DFT results

Crystal & Symmetry & experiment & Theory & Result \\
\hline
Au & Fm-3m & density = 19.32 g/cm³ (ccp, 293 K), cohesive energy = 364.7 kJ/mol & DFT-r2SCAN & density ρ 18.65 g/cm3; E_compound − E_competing phases 2 meV/atom; E_coh per atom 3.42 eV atom⁻¹; D(EF) 0.27 per eV per atom \\
La3SbSe3 & Cc, no. 9 & - & r²SCAN+rVV10 & density ρ 6.54 g/cm3; E_compound − E_competing phases 3 meV/atom; E_coh per atom 5.48 eV atom⁻¹ \\
RbInH2 & Pnma, no. 62 & - & DFT-r2SCAN & density ρ 3.53 g/cm3; E_compound − E_competing phases -37 meV/atom; E_coh per atom 2.19 eV atom⁻¹ \\
K2PdTe & P63/mmc, no. 194 & - & DFT-PBE & density ρ 4.17 g/cm3; E_coh per atom 2.52 eV atom⁻¹; D(EF) 0.04 per eV per atom \\